the oxygen dangling bond (two aluminum neighbors) with added hydrogen close to the interface of amorphous Al<sub>2</sub>O<sub>3</sub> on single-layer MoS<sub>2</sub> (d<sub>int</sub> = 0.9 Å (in a-Al<sub>2</sub>O<sub>3</sub>, from interface #2)) was studied in r2SCAN+rVV10 (remark: one site in one model; a lower structure may be missing; not checked against measurements), where its binding energy (positive if bound) relative to interstitial H 6.5 Å into the amorphous Al2O3 (Fermi level at the VBM of monolayer MoS2) equals 0.52 eV, its binding energy (positive if bound) relative to interstitial H 6.5 Å into the amorphous Al2O3 (Fermi level at mid-gap of monolayer MoS2) equals 0.52 eV and its binding energy (positive if bound) relative to interstitial H 6.5 Å into the amorphous Al2O3 (Fermi level at the CBM of monolayer MoS2) equals 0.52 eV.